First-principles data

r2SCAN+D3(BJ) gives a (110) slab of Nb5 Ru1 (P4/mmm) (6.8 Å thin film) a density of states within about 0.2 eV of the Fermi level of 1.138 states/eV per atom. BEEF-vdW predicts that a (110) surface slab of Co2 Ni2 Pt1 (with a thickness of about 7 Å, orientation given in the ordered crystal's own axes) has a density of states within about 0.2 eV of the Fermi level of 1.293 states/eV per atom, a spin polarisation near the Fermi level of -67.31 % and a largest spin moment on one atom of 1.847 μB. DFT (LDA) predicts that Bi2 Ni3 Te2 (C2/m) has a density of states within about 0.2 eV of the Fermi level of 0.614 states/eV per atom. DFT (LDA) gives C54 TiGe$_2$ (Fddd) a density of states within about 0.2 eV of the Fermi level of 0.364 states/eV per atom. PBEsol+SOC predicts that a (0001) slab of Pt3 U1 (P6$_3$/mmc) (9.9 Å thin film) (remark: doubtful) has a density of states within about 0.2 eV of the Fermi level of 1.701 states/eV per atom, a largest spin moment on one atom of 1.222 μB and a largest orbital moment on one atom, in size of 1.625 μB. hybrid DFT (HSE06) gives a (11$\bar{2}$0) slab of In3 Ni1 Pd1 (P$\bar{3}$m1) (8.9 Å thin film) a density of states within about 0.2 eV of the Fermi level of 0.326 states/eV per atom. hybrid DFT (HSE06) gives a (010) slab of Al3 Co1 Ir1 Ni1 (Amm2) (8.2 Å thin film) (remark: doubtful) a density of states within about 0.2 eV of the Fermi level of 0.226 states/eV per atom and a spin polarisation near the Fermi level of 14.07 %. DFT (r2SCAN) gives a (11$\bar{2}$0) slab of Al1 Mo1 N2 (P3m1) (4.5 Å thin film) a density of states within about 0.2 eV of the Fermi level of 0.260 states/eV per atom. DFT (LDA) gives the (010) surface of V2CuGa (P21/m) (4.7 Å film) a density of states within about 0.2 eV of the Fermi level of 0.806 states/eV per atom. HISS gives a (101) slab of Cr1 Nb4 Si3 (I4/mcm) (4.4 Å thin film) a density of states within about 0.2 eV of the Fermi level of 0.342 states/eV per atom. HSE12s predicts that a (001) slab of Fe1 Pt2 (I4/mmm) (22.6 Å thin film) has a density of states within about 0.2 eV of the Fermi level of 0.373 states/eV per atom, a spin polarisation near the Fermi level of -26.99 % and a largest spin moment on one atom of 3.655 μB. TASK predicts that a 2D sheet of Mo1 Re1 S2 Se2 (Pm) (1-layer) has a density of states within about 0.2 eV of the Fermi level of 0.494 states/eV per atom. DFT-PBEsol gives the (11-20) surface of hcp Ni (P63/mmc) (6.1 Å film) a density of states within about 0.2 eV of the Fermi level of 1.794 states/eV per atom, a spin polarisation near the Fermi level of -80.20 % and a largest spin moment on one atom of 0.791 μB. HISS predicts that a (0001) slab of Al2 Co3 Ga2 (R$\bar{3}$m) (19.2 Å thin film) has a density of states within about 0.2 eV of the Fermi level of 0.534 states/eV per atom. r2SCAN+SOC gives Ca1 P1 Rh1 (I4$_1$md) a density of states within about 0.2 eV of the Fermi level of 0.430 states/eV per atom. hybrid DFT (HSE06) predicts that the (0001) surface of ZrTi6Ge4 (R-3m) (7.0 Å film) has a density of states within about 0.2 eV of the Fermi level of 0.779 states/eV per atom. DFT (r2SCAN) gives a (100) surface slab of Ag1 Ni2 Sn1 (thickness ≈ 9 Å, indexed as {0001} in the underlying hexagonal cell, Ge substituted for the outermost Sn) a density of states within about 0.2 eV of the Fermi level of 0.626 states/eV per atom. hybrid DFT (HSE06) gives a (0001) slab of Ga1 Sc3 (P6$_3$/mmc) (9.8 Å thin film) a density of states within about 0.2 eV of the Fermi level of 0.957 states/eV per atom. DFT (LDA) gives the (10-10) surface of Zr3IrNi2Zn3 (P-62m) (12.2 Å film) a density of states within about 0.2 eV of the Fermi level of 0.814 states/eV per atom. hybrid DFT (HSE06) predicts that a (010) slab of B1 Pt2 (Fddd) (10.7 Å thin film) has a density of states within about 0.2 eV of the Fermi level of 0.261 states/eV per atom. DFT-PBEsol gives a (010) slab of Ge1 S3 Sc6 Se2 (C2/m) (11.2 Å thin film) a density of states within about 0.2 eV of the Fermi level of 0.529 states/eV per atom. hybrid DFT (HSE06) gives the (010) surface of Sc2CoSi2 (C2/m) (5.9 Å film) a density of states within about 0.2 eV of the Fermi level of 0.502 states/eV per atom. DFT (r2SCAN) predicts that a (10$\bar{1}$0) slab of Ag1 In3 Ir2 Y3 (P$\bar{6}$2m) (19.7 Å thin film) (remark: doubtful) has a density of states within about 0.2 eV of the Fermi level of 0.547 states/eV per atom. DFT-PBEsol gives a (110) slab of Cu1 Mg2 Ni1 (Fm$\bar{3}$m) (8.7 Å thin film) a density of states within about 0.2 eV of the Fermi level of 0.510 states/eV per atom.